First-principles data

Formula & Case & Theory & Remark & (0/-1) charge transition level above the a-In$_{3}$GaZn$_{2}$O$_{8}$ VBM [eV] \\
\hline
interstitial O near the interface of amorphous Al2O3 on amorphous In3GaZn2O8 & 3.4 Å into the amorphous In3GaZn2O8 from interface 2, bonded to 1 In + 1 O + 1 Zn at charge 0, bonded to 1 In + 2 Zn at charge -2 & TASK & one site in one model; a metastable level in HSE06; the glass itself may hold the carrier; the same calculation in HSE06 missed its lab check & 0.92 \\
interstitial chlorine near the interface between amorphous HfO$_{2}$ and the underlying amorphous In$_{3}$GaZn$_{2}$O$_{8}$ & depth 0.3 Å in amorphous In$_{3}$GaZn$_{2}$O$_{8}$ measured from interface 2, bonds to 1 O and 1 Zn in the +1 charge state and to 2 Hf and 1 Zn in the -1 state & r2SCAN & one site in one model; a metastable level in HSE06; the glass itself may hold the carrier; includes a wider rearrangement of the stack; the defect moves or rebonds away from this site; not converged with the cell's size; the same calculation in HSE06 missed its lab check & 0.10 \\